Calculated properties

r2SCAN+rVV10 shifted to the HSE06 gap run on Cs4Pm3HoS8 (R-3m) finished: long-wavelength limit of the optical refractive index n_∞ = 2.18, high-frequency relative permittivity = 4.77, 589 nm refractive index = 2.29, double refraction at long wavelengths = 0.070, double refraction for 589 nm light = 0.089, Abbe number V_d = 14
r2SCAN run on Ca3 Cu1 Ga3 (No. 12) finished: n(Cu 3d) per atom summed over filled states = 9.7, E_F-referenced center of mass of the occupied Cu 3d partial DOS = -3.14 eV, n(Ga 4s) per atom summed over filled states = 1.5, E_F-referenced center of mass of the occupied Ga 4s partial DOS = -6.03 eV, n(Ga 4p) per atom summed over filled states = 2.9, E_F-referenced center of mass of the occupied Ga 4p partial DOS = -1.74 eV
r2SCAN run on Fe2 Zn1 Zr6 (No. 71) finished: mean atomic volume = 19.7 Å³/atom
r2SCAN run on Ni2Si3 (P63/mmc) finished: L* (CIELAB colour) = 70, CIELAB a* = 5, CIELAB b* = -9, C* value in CIELAB color space = 10